Computed values

Q: What does r²SCAN+U give for Sr3MnTiO7 (I4mm)?
A: The ab-plane effective electron mass is 0.28 m₀.